{"formula": "MnS2", "sg": "R-3m", "case": "sheet, 2 layers", "xc": "DFT-LDA", "cleaving energy [J m-2]": 0.12}